amorphous indium gallium zinc oxide with an atomic ratio of In:Ga:Zn = 2:1:2, Zn atom (bonded to 4 O at 1.92 to 2.08 Å), defect-free, melt-quenched sample 6 by LAK on r²SCAN geometries (remark: such values missed their lab check; a learned potential made the glass) => ⁶⁷Zn quadrupolar coupling constant C_Q -18.8 MHz
aqueous cleavage of the Si-O bond of Si(OH)2-O in the ring Si(OH)2O(SiH2O)2 (a cluster model of strained SiO2) by HO2⁻ (keeping its O-O bond), 3 additional explicit water molecules, 1 M etchant, associative mechanism by r²SCAN-D4/SMD//B3LYP-D4 (remark: this method missed its lab check; the change with temperature is unreliable) => log₁₀(k_TST/s⁻¹) per bond (80 °C, [etchant] = 1 M) 4.8
hexagonal lanthana, substitutional Ge impurity at the La site, μ_tot(q = -1) = 0 μB, μ_tot(q = -2) = 1 μB by HISS (remark: one charge is never the lowest (negative U); the host also self-traps holes; such values missed their lab check) => vertical PL energy, valence band hole captured by the defect at q = -2 3.31 eV
amorphous indium gallium zinc oxide with an atomic ratio of In:Ga:Zn = 4:1:1, In atom (bonded to 5 O; 2.63 Å from the defect) at an O vacancy (charge +2; the missing O was bonded to 3 In and 1 Ga; nearest metals Ga at 2.3 Å, In at 2.6 Å, In at 2.6 Å, In at 2.6 Å and Zn at 2.7 Å) by LAK on r²SCAN geometries (remark: such values missed their lab check, which had only other elements; a learned potential made the glass) => indium-115 quadrupolar coupling C_Q 265 MHz